DFT results

r²SCAN+rVV10 predicts that the point defect v_O^{0} (site 1 of 2) in PdO2F2 (P-1) (30-atom host supercell, chemical potentials taken from the elemental phases) has a ΔE_f of 1.0 eV.
r2SCAN meta-GGA predicts that Co8In (I4/mmm) (remark: without LO-TO splitting) has a maximum zone-center phonon frequency (no LO-TO splitting) of 288 cm⁻¹.
HSE06 hybrid DFT predicts that Ca3V2O8 (C2/m) has a lattice parameter a of 9.981 Å, a b-axis length of 5.516 Å and a lattice constant c of 6.766 Å.
r2SCAN meta-GGA gives the (11-20) surface of NaLi2LaP2 (P-3m1) (10.7 Å film) an ionisation energy of 3.9 eV.